[DFT-PBE] Ba2NaAgCu2O4 (P-1, #2) (remark: doubtful: the cell and its end members may not have kept one structure): mixing energy relative to BaAgCuO2 and BaNaCuO2 in the C2/c structure = -17.95 meV atom⁻¹